DFT results

MgTi2Sn in P4/mmm
functional: r2SCAN+SOC
average DOS within approximately ±0.4 eV of the Fermi level: 0.920 states/eV per atom

Ca2RhIn3 in R-3m, Zr substituting for Ca, 1 in 8
functional: HSE06 hybrid DFT
average DOS within approximately ±0.4 eV of the Fermi level: 0.409 states/eV per atom

ZrNiAuAl in P-6m2, Li substituting for Ni, 1 in 8
functional: DFT-LDA
average DOS within approximately ±0.4 eV of the Fermi level: 0.487 states/eV per atom

IrPt2CuAl8 in C222
functional: HSE06 hybrid DFT
average DOS within approximately ±0.4 eV of the Fermi level: 0.347 states/eV per atom

La2Ir5B4 in Fmmm, Co substituting for Ir (site 2 of 3), 1 in 15
functional: r2SCAN meta-GGA
average DOS within approximately ±0.4 eV of the Fermi level: 0.279 states/eV per atom

Sc3GeN2 in P63/mmc
functional: HSE06 hybrid DFT
average DOS within approximately ±0.4 eV of the Fermi level: 0.184 states/eV per atom

Ti5Mo3 in Pmm2, Mo_Ti (q = 0) center (site 4 of 4), 32-atom host supercell
functional: vdW-DF3-opt1
average DOS within approximately ±0.4 eV of the Fermi level: 1.425 states/eV per atom

V4Pt5Pd in P4/mmm, Ir_Pt center (site 3 of 3), doped with 10% iridium
functional: r2SCAN meta-GGA
average DOS within approximately ±0.4 eV of the Fermi level: 0.758 states/eV per atom

V2PdCu in P4/mmm, neutral Cu vacancy, 32-atom cell
functional: GGA-PBEsol
average DOS within approximately ±0.4 eV of the Fermi level: 1.048 states/eV per atom

Pd8In2Bi in Cmmm, Cd_In center, 1 of 6 replaced
functional: r2SCAN+SOC
average DOS within approximately ±0.4 eV of the Fermi level: 0.458 states/eV per atom

Zr2Sn in P63/mmc, Hf substituting for Zr (11-fold site), 1 in 24
functional: HSE06 hybrid DFT
average DOS within approximately ±0.4 eV of the Fermi level: 0.387 states/eV per atom

L11 PtCu in R-3m, Ag substituting for Pt, 1 in 16
functional: GGA-PBEsol
average DOS within approximately ±0.4 eV of the Fermi level: 0.499 states/eV per atom